Simulation summary

AuTlI2Cl2 [C2/c]; r2SCAN+rVV10; field gradient Vzz (Tl) -5.21 ×10²¹ V/m²; field gradient's asymmetry (Tl) 0.76; field gradient Vzz (I) 81.0 ×10²¹ V/m²; field gradient's asymmetry (I) 0.17; quadrupole coupling size (I) 1348 MHz; highest NQR line (I) 402 MHz
scandium nickel arsenide (Sc2Ni12As7) [P-6]; DFT-r2SCAN; mean Bader charge (Sc) 1.60 e; mean Bader charge (Ni) 0.05 e; mean Bader charge (As) -0.54 e